First-principles data

Q: What does HSE06 give for CaO6Cl2 (C2/c) (on the lattice of CaO6Br2)?
A: The calculated minimum direct band gap is 6.823 eV.

Q: What does GW (G0W0 from r²SCAN) give for CdPb4S4Se (R3m) (+0.75% uniaxial strain parallel to [11-20])?
A: The calculated minimum direct band gap is 0.939 eV.

Q: What does HSE06 give for Rb2SnBrI3 (I4mm)?
A: The calculated minimum direct band gap is 1.338 eV.

Q: What does HSE06+D3 give for C8H10INO (P-1)?
A: The calculated minimum direct band gap is 3.203 eV.

Task: estimate the HSE06 result for PbSrPBr (R3m).
Answer: calculated minimum direct band gap 1.992 eV

Task: estimate the WC result for Rh4P4Se3S (R3).
Answer: calculated minimum direct band gap 1.485 eV

Q: What does HISS give for C5H4N2O2 (P2_1/m) (3 GPa)?
A: The calculated minimum direct band gap is 4.819 eV and the harmonic average of the effective mass of holes over crystal directions is 6.214 m0.

Q: What does r²SCAN give for Ca2ZrSnS6 (P2_1/c) (biaxially strained by -0.8% in the (001) plane)?
A: The calculated minimum direct band gap is 1.100 eV.